First-principles data

oxygen diffusion along the Σ5 (310)[001] symmetric tilt grain boundary in fcc copper; PBEsol (remark: the same calculation in r2SCAN missed its lab check); energy change on segregation from the lowest-energy site in bulk Cu (negative if energetically favourable): -1.04 eV